Calculated properties

monoclinic ordered In0.75Ga0.25Se [Cm], uniaxial strain ∥ [010]: +2.4% by PBE+D3(BJ) (remark: without LO-TO splitting) -> highest optical phonon frequency at Γ 250 cm⁻¹
fluorite-type nickel disilicide, uniaxial strain ∥ [110]: -2.25% by GFN1-xTB (tight binding) (remark: without LO-TO splitting) -> highest optical phonon frequency at Γ 230 cm⁻¹
orthorhombic HfTa3Si4 [Pmm2] by PET-OMat-S (machine-learned potential) (remark: without LO-TO splitting) -> highest optical phonon frequency at Γ 387 cm⁻¹
rhombohedral BeCu4O6 [R-3m] by SevenNet-l3i5 (machine-learned potential) (remark: without LO-TO splitting) -> highest optical phonon frequency at Γ 613 cm⁻¹